First-principles data

Calculations on the surface reaction Ru(CH2CHCHCH2)(CO)3_ads → Ru(CH2CHCHCH)(CO)3_ads + H_ads on Ru(0001) with 1.9 × 10¹⁴ cm⁻² of preadsorbed CH2CHCHCH2 (supercell area of 1.59 nm²) with r²SCAN+rVV10//rev-vdW-DF2 (remark: the same calculation in rev-vdW-DF2 missed its lab check on clean surfaces' barriers) yield an energy of the transition state relative to the gas-phase reactant of -4.30 eV and an energy of the transition state less that on the clean surface, both relative to the gas of 0.28 eV.

Calculations on the reaction Mo((CH3)3CN)2Cl2* → Mo(CH3C(CH2)(CH3)N)((CH3)3CN)Cl2* + H* on Mo(110) precovered with 2.3 (CH3)3CN per nm² (supercell area of 1.75 nm²) with optB88-vdW//rev-vdW-DF2 (remark: the same calculation in rev-vdW-DF2 missed its lab check on clean surfaces' barriers) yield an energy of the transition state relative to the gas-phase reactant of -2.81 eV and an energy of the transition state less that on the clean surface, both relative to the gas of 1.92 eV.